Calculated properties

IrSn2 (Fm-3m, #225) by optB88-vdW -> lattice parameter along the a axis 6.442 angstrom [measured: a = 6.338 Å (fluorite type)]
Hg7InS6Cl5 (P-1) by PBE0 -> calculated band gap 3.26 eV [measured: Hg7InS6Cl5 (triclinic): band gap = 2.54 eV]
Heusler GaMnRu2 by HSE06 -> E_f -0.32 eV atom⁻¹
1T-Se2V (P-3m1, #164) by PBEsol -> lattice parameter along the a axis 3.277 angstrom, c 6.176 angstrom [measured: a = 3.353, c = 6.101 Å (CdI2 type)]